With HSE06-D3(BJ)//r²SCAN+rVV10, we obtain for the reaction Sc(CH3COO)3* + 3 H* (on O) → Sc vacancy holding 3 H + Sc(CH3COO)3(g) at a top Sc atom (originally bonded to 5 O) on pristine bixbyite Sc2O3(111) surface (1.67 nm^2 surface supercell) (remark: not checked against measurements; a state may be metastable) an etch product desorption energy of 5.83 eV.

Calculations on the reaction La(acnac)2* + Cl* → La vacancy + LaCl(acnac)2(g) (acnac = 4-iminopent-2-en-2-olate) at a top La atom (originally bonded to 8 Cl) on (10-10) facet of LaCl3 (1.96 nm^2 surface supercell) with ωB97M-V//r²SCAN+rVV10 (remark: not checked against measurements) yield an etch product desorption energy of 5.38 eV.